Computed values

amorphous InGaZnO4 (cooled at 270 K/ps), Zn atom (bonded to 5 O; to 4 O without the defect; 3.49 Å from the defect) at interstitial H (charge -1; as a hydroxyl; nearest metals Zn at 2.5 Å, Ga at 2.8 Å, In at 2.9 Å, Zn at 3.0 Å and Ga at 3.1 Å) by r2SCAN meta-GGA (remark: such values missed their lab check; a learned potential made the glass; metals trap two of the electrons, and in HSE06 such forms are almost never as stable as charge +1; includes a lasting rearrangement of the glass) => ⁶⁷Zn C_Q -19.0 MHz, ηQ 0.15